Simulation summary

Compound  Symmetry  Method  Result  lab value
Ca3(BO3)P  #194  DFT (r2SCAN)  density 2.66 g/cm³; energy above competing phases -13 meV/atom; cohesive energy 5.65 eV/atom  -
BaCoSbH2  #194  DFT (r2SCAN)  density 6.18 g/cm³; energy above competing phases 96 meV/atom; cohesive energy 3.24 eV/atom; states at Fermi level 0.35 per eV per atom  -
YZr3Al8  #160  DFT (r2SCAN)  density 4.40 g/cm³; energy above competing phases 22 meV/atom; cohesive energy 4.74 eV/atom; states at Fermi level 0.42 per eV per atom  -
MnIr4  I4/m  DFT (r2SCAN)  density 19.52 g/cm³; energy above competing phases 17 meV/atom; cohesive energy 6.54 eV/atom; states at Fermi level 0.77 per eV per atom  -
ordered Mg0.5Hg0.5Te  #115  r²SCAN+rVV10  density 5.86 g/cm³; energy above competing phases 15 meV/atom; cohesive energy 2.47 eV/atom  -
Ti8C3N2  #166  DFT (r2SCAN)  density 4.78 g/cm³; energy above competing phases 16 meV/atom; cohesive energy 6.55 eV/atom; states at Fermi level 0.49 per eV per atom  -
chalcopyrite CuAlSe2  #122  DFT (r2SCAN)  density 4.77 g/cm³; energy above competing phases -37 meV/atom; cohesive energy 3.89 eV/atom  density = 4.7 g/cm³ (chalcopyrite)
Sc3In5TaO14  #150  DFT (PBEsol)  density 6.19 g/cm³; energy above competing phases 282 meV/atom; states at Fermi level 0.04 per eV per atom  -
Sc2OSe2  C2/m  DFT (r2SCAN)  density 4.32 g/cm³; energy above competing phases 44 meV/atom; cohesive energy 5.75 eV/atom  -
CuSeO3  P-1  DFT (r2SCAN)  density 4.67 g/cm³; energy above competing phases -5 meV/atom; cohesive energy 3.78 eV/atom  -
SrY2Rh9  R-3m  DFT (r2SCAN)  density 9.47 g/cm³; energy above competing phases -1 meV/atom; cohesive energy 5.39 eV/atom; states at Fermi level 0.97 per eV per atom  -
ordered MgSn0.5Ge0.5N2  #121  DFT (r2SCAN)  density 4.83 g/cm³; energy above competing phases 54 meV/atom; cohesive energy 4.28 eV/atom  -
ordered HgTe0.8Se0.2  #160  HSE06+D3  density 8.16 g/cm³; energy above competing phases 10 meV/atom  -
Ag2HfS3  #64  DFT (r2SCAN)  density 6.68 g/cm³; energy above competing phases 7 meV/atom; cohesive energy 4.45 eV/atom  -
ScAl3N4  Cm  DFT (r2SCAN)  density 3.33 g/cm³; energy above competing phases 157 meV/atom; cohesive energy 5.86 eV/atom  -
Mn13Si3  #99  DFT (r2SCAN)  density 6.61 g/cm³; energy above competing phases 60 meV/atom; cohesive energy 3.65 eV/atom; states at Fermi level 0.61 per eV per atom  -